According to r2SCAN+rVV10, the band of the rock of CH3 bonded to Si (mixed with the antisymmetric Si-C stretch of CH3 bonded to Si; the 2nd highest in wavenumber of 3 such; 2 modes per cell) at the reacting site after the step O-H* + SiMe3Cl → O-SiMe3* + HCl on amorphous SiO2 surface model (OH coverage = 4.1 nm⁻²) (1.5 nm² supercell) (remark: such values missed their lab check in r2SCAN+rVV10; one small patch, and a learned potential made the glass; the product may have lower forms) has a harmonic wavenumber of the lowest mode in the band of 761 cm⁻¹ and a harmonic vibrational frequency of the band's highest mode of 769 cm⁻¹.